LaRhS3 (Pnma, orthorhombic)
functional: r2SCAN+rVV10
net magnetic moment: 0.0 μB/atom

V3Al2O (P4132, cubic)
functional: DFT-PBEsol
net magnetic moment: 0.0 μB/atom

PbSb2Te4 (R-3m)
functional: r2SCAN+rVV10
net magnetic moment: 0.0 μB/atom

Ce2Co15Ni2 (R-3m, rhombohedral)
functional: DFT-r2SCAN
net magnetic moment: 1.3 μB/atom

ErNi3Al9 (R32, rhombohedral)
functional: DFT-r2SCAN
remark: 4f moments left out
net magnetic moment: 0.0 μB/atom

CrFe3B2 (Fmm2, orthorhombic)
functional: revTPSS
net magnetic moment: 0.0 μB/atom

α-GeSe (Pnma, orthorhombic)
functional: r2SCAN+rVV10
net magnetic moment: 0.0 μB/atom

rhombohedral Al4C3
functional: PBE0
net magnetic moment: 0.0 μB/atom

BaRhP (P213, cubic)
functional: DFT-r2SCAN
net magnetic moment: 0.0 μB/atom

tetragonal SrC2 (I4/mmm, tetragonal)
functional: DFT-HSE06
net magnetic moment: 0.0 μB/atom

Ti5O2 (C2/c, monoclinic)
functional: r2SCAN+rVV10
net magnetic moment: 0.0 μB/atom

Y2Mn5Co12 (R-3m, rhombohedral)
functional: DFT-r2SCAN
net magnetic moment: 1.9 μB/atom

Fe13Si3 (Pm-3m, cubic)
functional: DFT-r2SCAN
net magnetic moment: 1.9 μB/atom

YZn11Al (C2/m, monoclinic)
functional: DFT-r2SCAN
net magnetic moment: 0.0 μB/atom

AgZn2AlS4 (I-42m, tetragonal)
functional: DFT-r2SCAN
net magnetic moment: 0.0 μB/atom

SrPtCd (Pnma, orthorhombic)
functional: DFT-r2SCAN
net magnetic moment: 0.0 μB/atom